Computed values

We ran RPBE ΔSCF on r2SCAN+rVV10 geometries on a surface Rh atom (bonded to H and 9 Rh; level with the adsorbate-free surface's top heavy atom; one of 3 alike) beside the adsorbed product of the step N2H4 → NHNH2* + H* (N2H4 dissociates at a bond to H) on adsorbate-free Rh(111) (at a coverage of 1.01/nm²) (remark: the product may have lower forms) and found that its binding energy E<sub>b</sub> of the rhodium 3d5/2 level with respect to the Fermi energy after calibration to one experimental line is 306.82 eV and its E<sub>B</sub>(Rh 3d5/2) − E<sub>B</sub>(substrate Rh 3d5/2) is -0.40 eV.